Computed values

We ran r²SCAN+rVV10 on a slab model of the antipolar orthorhombic Pbca ZrO₂ (100) surface (free-standing, 6 cation layers) (2 O removed from each face of the 27 Å² slab cell with 2 F added for each one, indexed using cell edges of 10.1, 5.3 and 5.1 Å) (remark: not checked against measurements) and found that its average Bader charge on the cations of cation plane 1, counting inwards from the surface (mean of the two sides) is 2.78 e, its average Bader charge on the cations of cation plane 2, counting inwards from the surface (mean of the two sides) is 2.69 e and its average Bader charge on the cations of cation plane 3, counting inwards from the surface (mean of the two sides) is 2.68 e.

We ran r²SCAN+rVV10 on a polar o-phase (Pca21) Hf₀.₅Zr₀.₅O₂ (011) film with 8 layers of metal ions and vacuum on both sides (polar axis c, Hf and Zr in alternate planes, at -1.5% biaxial strain, with 1 × (OH⁻ added on the positive face and H⁺ added on the negative face) per 36 Å² cell) (remark: not checked against measurements) and found that its mean Bader charge of the cations in cation layer 1 from the face the polarization points toward is 2.62 e, its mean Bader charge of the cations in cation layer 2 from the face the polarization points toward is 2.64 e, its mean Bader charge of the cations in cation layer 3 from the face the polarization points toward is 2.66 e, its mean Bader charge of the cations in cation layer 4 from the face the polarization points toward is 2.66 e, its mean Bader charge of the cations in cation layer 5 from the face the polarization points toward is 2.67 e and its mean Bader charge of the cations in cation layer 6 from the face the polarization points toward is 2.67 e.